With r2SCAN+rVV10, we obtain for amorphous Si47Al29Li17Ba7 oxide (remark: a learned potential made the glass) a high-frequency relative permittivity (ε∞) of 2.47 and a relative permittivity εr (static) of 6.93.
Calculations on Ga2O3-SiO2-WO3-In2O3 glass (28 mol% Ga2O3, 26.7 mol% WO3 and 5.3 mol% In2O3, balance SiO2) with r2SCAN+rVV10 (remark: a learned potential made the glass; the cells have voids) yield a specific mass of 4.51 g/cc.
With DFT (r2SCAN), we obtain for glassy Fe50Co36B14 (remark: a learned potential made the glass; this method failed its lab check) a phonon thermal conductivity at 300 K of 0.94 W/(m·K).
Calculations on amorphous Ge15As11Se55S19 with r2SCAN+rVV10 (remark: a learned potential made the glass) yield a mean Born effective charge of arsenic of 1.76 e, a mean Born effective charge of germanium of 2.45 e, a mean Born effective charge of sulfur of -1.10 e and a mean Born effective charge of selenium of -0.63 e.
Calculations on Si0.51H0.49 glass (mass density 1.760 g cm⁻³) with r2SCAN+rVV10 (remark: a learned potential made the glass) yield a Cahill-Watson-Pohl minimum thermal conductivity at T = 300 K of 1.0 W/(m·K), a Cahill-Pohl minimum thermal conductivity at high temperature of 1.2 W/(m·K), a longitudinal wave velocity of 5.67 km s⁻¹ and a shear wave speed of 3.23 km s⁻¹.
Calculations on Zn0.71Ga0.15In0.14O1.145 glass with r2SCAN+rVV10 (remark: a learned potential made the glass; this method failed its lab check; its conductivities tend to be low) yield a κ at 300 K in the Allen-Feldman model of 0.760 W/(m·K) and a Dth at 300 K of 0.286 mm²/s.
Calculations on B43N29C28 glass (mass density 3.231 g cm⁻³) with r2SCAN+rVV10 (remark: a learned potential made the glass; the glass is under strong stress) yield a high-frequency relative permittivity (ε∞) of 7.22 and a relative permittivity εr (static) of 11.3.
With r2SCAN+rVV10, we obtain for ZrO2-La2O3-HfO2 glass (32.9 mol% HfO2 and 22 mol% La2O3, balance ZrO2) (remark: a learned potential made the glass) a harmonic cV at 100 K of 0.154 J g⁻¹ K⁻¹, a harmonic cV at 150 K of 0.226 J g⁻¹ K⁻¹, a harmonic cV at 200 K of 0.280 J g⁻¹ K⁻¹, a harmonic cV at 250 K of 0.319 J g⁻¹ K⁻¹, a harmonic cV at 300 K of 0.346 J g⁻¹ K⁻¹ and a harmonic cV at 400 K of 0.379 J g⁻¹ K⁻¹.
With r2SCAN+rVV10, we obtain for S44Te32Sb15Ge9 glass (remark: a learned potential made the glass; this method failed its lab check; its conductivities tend to be low) a vibrational thermal conductivity at 600 K in the Allen–Feldman model of 0.153 W/(m·K).
With r2SCAN with HSE06's shift, we obtain for Al2O3-SiO2-ZrO2 glass (25.2 mol% SiO2 and 17.3 mol% ZrO2, balance Al2O3) (remark: a learned potential made the glass) a calculated optical band gap (Tauc) of 5.843 eV and a n at 633 nm of 1.702.
Calculations on HfO2-Lu2O3-La2O3-SiO2 glass (19 mol% Lu2O3, 10.1 mol% SiO2 and 7.6 mol% La2O3, balance HfO2) with r2SCAN+rVV10 (remark: a learned potential made the glass) yield a specific mass of 8.50 g/cc.
Calculations on Te80Se15Ge5 glass with r2SCAN+rVV10 (remark: a learned potential made the glass; this method failed its lab check; its conductivities tend to be low) yield a vibrational thermal conductivity at 100 K in the Allen–Feldman model of 0.130 W/(m·K), a vibrational thermal conductivity at 150 K in the Allen–Feldman model of 0.134 W/(m·K), a vibrational thermal conductivity at 200 K in the Allen–Feldman model of 0.135 W/(m·K), a vibrational thermal conductivity at 250 K in the Allen–Feldman model of 0.136 W/(m·K), a vibrational thermal conductivity at 400 K in the Allen–Feldman model of 0.137 W/(m·K) and a vibrational thermal conductivity at 500 K in the Allen–Feldman model of 0.137 W/(m·K).
Calculations on Ga2O3-SnO2-In2O3-ZnO glass (27.8 mol% ZnO, 25 mol% Ga2O3 and 13.9 mol% In2O3, balance SnO2) with r2SCAN+rVV10 (remark: a learned potential made the glass; this method failed its lab check; its conductivities tend to be low) yield a vibrational thermal conductivity at 600 K in the Allen–Feldman model of 0.902 W/(m·K).
Calculations on Al0.55Si0.45O1.07N0.44 glass with r2SCAN+rVV10 (remark: a learned potential made the glass) yield a harmonic cV at 100 K of 0.218 J g⁻¹ K⁻¹, a harmonic cV at 150 K of 0.381 J g⁻¹ K⁻¹, a harmonic cV at 200 K of 0.525 J g⁻¹ K⁻¹, a harmonic cV at 250 K of 0.647 J g⁻¹ K⁻¹, a harmonic cV at 300 K of 0.748 J g⁻¹ K⁻¹ and a harmonic cV at 400 K of 0.894 J g⁻¹ K⁻¹.
Calculations on Nb2O5/SiO2/La2O3-doped TiO2 glass (11.4 mol% Nb2O5, 6.9 mol% SiO2 and 2.9 mol% La2O3) with r2SCAN+rVV10 (remark: a learned potential made the glass; this method failed its lab check; its conductivities tend to be low) yield a κ at 300 K in the Allen-Feldman model of 1.00 W/(m·K) and a Dth at 300 K of 0.413 mm²/s.
With r2SCAN+rVV10, we obtain for amorphous Zr54Ta24Ti22 oxide (remark: a learned potential made the glass; this method failed its lab check; its conductivities tend to be low) a vibrational thermal conductivity at 600 K in the Allen–Feldman model of 1.11 W/(m·K).